Q: What does hybrid DFT (HSE06) give for strontium orthogermanate (space group #70)?
A: The formation energy per atom is -2.6 eV/atom.

Task: estimate the r²SCAN+SOC result for BaCuSn (space group C2/m) (remark: doubtful: it includes the strain energy of another functional's geometry).
Answer: formation energy per atom -0.5 eV/atom

Task: estimate the SevenNet-l3i5 (machine-learned potential) result for Zr₄CuSe₄S₄ (space group #216).
Answer: formation energy per atom -1.3 eV/atom

Task: estimate the DFT (r2SCAN) result for Ba₃Sr₂CaO₆ (space group #189).
Answer: formation energy per atom -2.8 eV/atom

Task: estimate the DFT (PBEsol) result for KRbReBr₆ (space group #216) (remark: not the ground state).
Answer: formation energy per atom -1.1 eV/atom

Task: estimate the HSE06+D3(BJ) result for NbCl4 (space group C2/m) (remark: doubtful: it includes the strain energy of another functional's geometry).
Answer: formation energy per atom -1.4 eV/atom
As measured, it has a formation enthalpy of -694.5 kJ/mol (298 K).

Task: estimate the SCAN result for Nb₃C (space group #59) (remark: doubtful: it includes the strain energy of another functional's geometry).
Answer: formation energy per atom -0.4 eV/atom

Task: estimate the HSE06+D3(BJ) result for TaMoSe₄ (space group #6) (remark: doubtful: it includes the strain energy of another functional's geometry).
Answer: formation energy per atom -0.8 eV/atom

Q: What does r²SCAN+D3(BJ) give for Hf5Bi4 (space group I4/m)?
A: The formation energy per atom is -0.2 eV/atom.

Q: What does DFT (PBEsol) give for WRuGe₂ (space group #225)?
A: The formation energy per atom is 0.1 eV/atom.

Task: estimate the WC result for SrCa₂ZnO₄ (space group #63) (remark: doubtful: it includes the strain energy of another functional's geometry).
Answer: formation energy per atom -2.6 eV/atom

Q: What does DFT (PBEsol) give for Mo₂Rh₁₂SnGe (space group #139)?
A: The formation energy per atom is -0.3 eV/atom.

Q: What does DFT (r2SCAN) give for Pb₈Bi₄I₃Br (space group #166)?
A: The formation energy per atom is -0.4 eV/atom.

Task: estimate the DFT (PBEsol) result for Y4SeS7 (space group P1).
Answer: formation energy per atom -1.8 eV/atom

Q: What does r²SCAN+D3(BJ)-ATM give for Y₄BiP₃S₄ (space group #121)?
A: The formation energy per atom is -1.8 eV/atom.

Q: What does DFT (PBEsol) give for CaIn3Bi2 (space group C2/c)?
A: The formation energy per atom is -0.3 eV/atom.